Computed values

Within r2SCAN+rVV10, the ligand transfer Cl* + Hacac → acac* + HCl, which hands acac to a top Zn atom (originally bonded to 4 Cl) on δ-ZnCl2(100) (1.82 nm² cell) is found to have a QTAIM charge of the reacting Zn atom in the transition state of 1.26 e, a QTAIM charge of the reacting Cl atom in the transition state of -0.48 e and a QTAIM charge of the reacting H atom in the transition state of 0.47 e.